{"compound": "FeCoPd2P2", "space_group": "P-4m2", "system": "Sb substituting for P, 1 in 8", "method": "r2SCAN meta-GGA", "DOS within ~0.4 eV of E_F [states/eV per atom]": 0.583}
{"compound": "hexagonal AlHfNiPd", "space_group": "P63mc, No. 186", "method": "r2SCAN meta-GGA", "DOS within ~0.4 eV of E_F [states/eV per atom]": 0.504}
{"compound": "cubic Al8Fe5", "space_group": "I-43m, No. 217", "system": "substitutional arsenic on the aluminum site (12-fold site), sublattice concentration 1/16", "method": "BEEF-vdW", "DOS within ~0.4 eV of E_F [states/eV per atom]": 0.589, "near-E_F spin polarization [%]": -46.67, "total magnetic moment per cell [μ_B]": 15.8, "largest single-site spin moment (m_max) [μ_B]": 1.974}
{"compound": "orthorhombic AuNbRu", "space_group": "Cmcm, No. 63", "method": "HISS", "DOS within ~0.4 eV of E_F [states/eV per atom]": 0.310}
{"compound": "tetragonal CsO2", "space_group": "I4/mmm", "system": "K substituting for Cs, 1 in 8", "method": "GGA-PBEsol", "DOS within ~0.4 eV of E_F [states/eV per atom]": 1.405}
{"compound": "Ta2MoAlN2", "space_group": "P4/nmm", "method": "MS1", "DOS within ~0.4 eV of E_F [states/eV per atom]": 0.298}
{"compound": "Nb8AsP7", "space_group": "Amm2", "system": "neutral Nb vacancy (site 4 of 6), 32-atom cell", "method": "HSEsol", "DOS within ~0.4 eV of E_F [states/eV per atom]": 0.319}
{"compound": "tetragonal BaP2RhRu", "space_group": "I-4m2, No. 119", "method": "DFT-LDA", "DOS within ~0.4 eV of E_F [states/eV per atom]": 0.413}
{"compound": "WFeCo2", "space_group": "P4/mmm", "system": "Ti substituting for W, 1 in 8", "method": "r2SCAN meta-GGA", "DOS within ~0.4 eV of E_F [states/eV per atom]": 0.815}
{"compound": "IrAg2Zn5", "space_group": "C2/m", "system": "neutral Ag vacancy, 32-atom cell", "method": "HSEsol", "DOS within ~0.4 eV of E_F [states/eV per atom]": 0.249}
{"compound": "TiRuRhZn", "space_group": "P4mm", "system": "neutral Zn-on-Ru antisite, 32-atom cell", "method": "SOGGA", "DOS within ~0.4 eV of E_F [states/eV per atom]": 0.454}
{"compound": "D019 Ti3In", "space_group": "P63/mmc", "method": "r2SCAN+rVV10", "DOS within ~0.4 eV of E_F [states/eV per atom]": 1.109}
{"compound": "tetragonal C2VW", "space_group": "P4/mmm, No. 123", "method": "r2SCAN meta-GGA", "DOS within ~0.4 eV of E_F [states/eV per atom]": 0.550}
{"compound": "AlB2-type scandium diboride", "system": "substitutional fluorine on the boron site, sublattice concentration 1/16", "method": "HSE06 hybrid DFT", "DOS within ~0.4 eV of E_F [states/eV per atom]": 0.205}
{"compound": "tetragonal AlSnTi2", "space_group": "P4/mmm, No. 123", "system": "neutral carbon in an interstitial position, supercell size: 32 atoms", "method": "DFT-LDA", "DOS within ~0.4 eV of E_F [states/eV per atom]": 0.763}
{"compound": "rhombohedral B13C2", "system": "substitutional bromine on the boron site (next to 2 C), sublattice concentration 1/26", "method": "WC", "DOS within ~0.4 eV of E_F [states/eV per atom]": 0.187}
{"compound": "Cu2Al5", "space_group": "R-3m", "system": "neutral Al-on-Cu antisite, 49-atom cell", "method": "rev-vdW-DF2", "DOS within ~0.4 eV of E_F [states/eV per atom]": 0.347}
{"compound": "tetragonal Mo5Nb4", "space_group": "I4/mmm, No. 139", "system": "substitutional hafnium on the niobium site, sublattice concentration 1/12", "method": "r2SCAN+rVV10+SOC", "DOS within ~0.4 eV of E_F [states/eV per atom]": 0.616}
{"compound": "PdSe6WZr", "system": "neutral selenium monovacancy (site 2 of 6) in a sheet, supercell size: 27 atoms", "method": "HSE03+SOC", "DOS within ~0.4 eV of E_F [states/eV per atom]": 0.109}
{"compound": "triclinic AlC4Nb2Ti", "space_group": "P-1, No. 2", "method": "DFT-LDA", "DOS within ~0.4 eV of E_F [states/eV per atom]": 0.229}
{"compound": "infinite-layer CuO2Sr", "space_group": "P4/mmm, No. 123", "system": "substitutional silicon on the copper site, x_Si = 12.5%", "method": "HSE06 hybrid DFT", "remark": "doubtful: the cell isn't fully relaxed", "DOS within ~0.4 eV of E_F [states/eV per atom]": 0.161}
{"compound": "orthorhombic AlTaV", "space_group": "Imma, No. 74", "method": "HSE06 hybrid DFT", "DOS within ~0.4 eV of E_F [states/eV per atom]": 0.560}
{"compound": "cubic Ir3Ru", "space_group": "Pm-3m, No. 221", "system": "neutral iridium-on-ruthenium antisite, supercell size: 32 atoms", "method": "GGA-PBEsol", "DOS within ~0.4 eV of E_F [states/eV per atom]": 0.892}
{"compound": "hexagonal In9Ir2Sr", "space_group": "P6/mmm, No. 191", "system": "neutral indium monovacancy (10-fold site), supercell size: 36 atoms", "method": "r2SCAN meta-GGA", "DOS within ~0.4 eV of E_F [states/eV per atom]": 0.257}